Within DD-PBE0 on HSE06 geometries, the H(i)–Mg(B) center in h-BN (P63/mmc, hexagonal) (charge state +1, total spin S = 1/2, near-C1 symmetry, experimental lattice constants) is found to have a total boron spin population of 0.02 electrons, a total hydrogen spin population of 0.01 electrons, a total magnesium spin population of 0.00 electrons and a total nitrogen spin population of 0.97 electrons.
Within HSE06 hybrid DFT, the Na(i)–B(Si) center in α-quartz O2Si (spin-1/2 center with charge +1 and roughly C1 symmetry) (remark: not fully relaxed) is found to have a total boron spin population of 0.00 electrons, a total sodium spin population of 0.00 electrons, a total oxygen spin population of 1.01 electrons and a total silicon spin population of -0.01 electrons.